{"compound": "YInAl2N4", "space_group": "R3m", "method": "WC", "calculated direct band gap [eV]": 1.848}
{"compound": "GeSb2Te4", "system": "2D sheet", "method": "MS2", "calculated direct band gap [eV]": 0.585}
{"compound": "Zn2Sn2GeO8", "space_group": "C2/m", "method": "PBE0@PBE", "calculated direct band gap [eV]": 3.875}
{"compound": "BaSrZrSnO6", "space_group": "F-43m", "system": "-1% biaxial strain in the (001) plane", "method": "DFT-LDA", "calculated direct band gap [eV]": 4.729}